DFT results

[ωB97M-V//ωB97X-D3(BJ)] the gas-phase ligand exchange ReF6 + AlH(CH3)2 → ReHF5 + Al(CH3)2F (remark: not checked against measurements; strong spin-orbit coupling is left out): transition-state enthalpy (298 K, doublet, step 1 of 2) relative to infinitely separated reactants = -7.8 kJ mol⁻¹
[ωB97M-V//ωB97X-D3(BJ)] the gas-phase silylation Pt(CH3)2(cod) + SiH2Cl2 → Pt(SiHCl2)(CH3)(cod) + CH4, cod: 1,5-cyclooctadiene (remark: not checked against measurements): H(TS) − ΣH(isolated starting reactants) at 298 K for step 1 of 2 on the singlet path = 44.2 kJ mol⁻¹